First-principles data

Q: What does r2SCAN+rVV10 give for Ir substituting for Pt (site 2 of 2) in D022 VPt3 (I4/mmm) (1 in 24)?
A: The density of states within about 0.4 eV of the Fermi level is 0.870 states/eV per atom, the spin polarisation near the Fermi level is 34.93 %, the net spin moment of the cell is 7.376 μB and the largest spin moment on one atom is 1.313 μB.

Q: What does DFT-r2SCAN give for a neutral Al-on-Au antisite (site 3 of 3) in Ba2Au4AlGe3 (P-4m2) (30-atom cell)?
A: The density of states within about 0.4 eV of the Fermi level is 0.420 states/eV per atom.

Q: What does r2SCAN+D3(BJ) give for Sb substituting for S (site 7 of 7) in Nb2W2S7Se (P3m1) (14.3% Sb)?
A: The density of states within about 0.4 eV of the Fermi level is 0.298 states/eV per atom.

Q: What does DFT-r2SCAN give for TiW7 (P4/mmm)?
A: The density of states within about 0.4 eV of the Fermi level is 0.408 states/eV per atom.